Simulation summary

Q: What does SevenNet-0 (machine-learned potential) give for InGa2AlSe6 [Cm] (remark: doubtful: it relaxed to a cell whose proportions differ from the given one's by over 8%)?
A: The heat of formation is -0.59 eV atom⁻¹.

Task: estimate the DFT (PBE) result for CoNi2Cu2 [R3m] (+0.5% biaxial strain in the (0001) plane).
Answer: net magnetic moment μ 0.52 μ_B/atom

Task: estimate the PBE+D3(BJ) result for WSn₂ReS₈ [P3m1].
Answer: heat of formation -0.39 eV atom⁻¹

Q: What does PET-OMAD-S (machine-learned potential) give for Hf<sub>3</sub>TiO<sub>8</sub> [P-4m2]?
A: The average volume per atom is 10.6 Å3/atom.